{"compound": "Ca₃Mg₅Ag", "space_group": "P6̄2m, #189", "method": "r2SCAN", "resistivity × MFP, worst axis [×10⁻¹⁶ Ω m²]": 13.5}
{"compound": "Sr₂Mg₃Zn₄", "space_group": "Cmce, #64", "method": "r2SCAN", "resistivity × MFP, worst axis [×10⁻¹⁶ Ω m²]": 22.5}